Compound, Symmetry, Theory, Remark, Formation energy per atom [eV/atom]
Ti2N2O, I4/mmm, DFT-LDA, doubtful: it includes the strain energy of another functional's geometry, -2.2
tetragonal RbSrH2F, P4/mmm, r²SCAN+D3(BJ), -, -1.5
monoclinic K2Cd2SSe2, C2/m, optB86b-vdW, doubtful: it includes the strain energy of another functional's geometry, -0.9
orthorhombic HfSnO4, Pnc2, DFT-LDA, doubtful: it includes the strain energy of another functional's geometry, -3.0